Calculated properties

Ta12V [R-3m, rhombohedral]
functional: r2SCAN
permittivity at 633 nm (ε1): 1.6
permittivity at 633 nm (ε2): 34

Ba3Ge2Si2 [C2/m, monoclinic]
functional: r2SCAN
permittivity at 633 nm (ε1): 4.1
permittivity at 633 nm (ε2): 10

TiNbCAs [P-6m2]
functional: r2SCAN
permittivity at 633 nm (ε1): 1.4
permittivity at 633 nm (ε2): 22

Y3NiPd2In3 [P-62m, hexagonal]
functional: r2SCAN
permittivity at 633 nm (ε1): 3.6
permittivity at 633 nm (ε2): 17